formula & space group & case & method & work function [eV] \\
\hline
(0 1 1)-oriented In2La surface & Imma & terminated by La over In & DFT (r2SCAN) & 3.0 \\
(1 0 0)-oriented ZnAg4Ca5 surface & P4/mmm & terminated by AgZn (out of Ag4Zn) over 5 Ca & DFT (r2SCAN) & 3.5 \\
(10-11)-oriented RuCoSrO6 surface & P312 & terminated by half a layer of O over Co & r²SCAN+U & 5.3 \\
(0 0 1)-oriented Sn5Se6 surface & C2/m & terminated by half a layer of Sn over Se & r²SCAN+rVV10 & 4.5 \\
(10-11)-oriented NiCoSi4 surface & R-3m & terminated by Si over Co & DFT (r2SCAN) & 4.9 \\
(11-20)-oriented NiHf6Sb2 surface & P-62m & terminated by Hf over 2 Hf & DFT (r2SCAN) & 4.0 \\
(0 0 1)-oriented CrV12Si3 surface & Pmmm & terminated by V over V2Si & DFT (r2SCAN) & 3.4 \\
(1 1 0)-oriented CuAl2-type iron distannide surface & - & terminated by 2 Sn over Sn & DFT (r2SCAN) & 4.5 \\